DFT results

| Compound | Case | Functional | Work function [eV] |
|---|---|---|---|
| CoNiAl₂ | (110) thin film, ~10 Å thick, outermost Al replaced by Cu | PBE | 4.80 |